First-principles data

Crystal, Symmetry, System, Method, "Nearest-neighbour distance of Mg in the bulk, charge state +2 [Å]", "Lowdin charge of Mg, bulk defect in charge state +2 [e]"
GaN, "P63mc, No. 186", "magnesium interstitial at a perfect basal screw dislocation with b = 1/3⟨11-20⟩, Burgers vector 1/3⟨11-20⟩, line along ⟨11-20⟩, core structure: shuffle set, in the middle of a six-membered ring, one defect per 12.7 Å of line", r²SCAN, 2.03, 1.74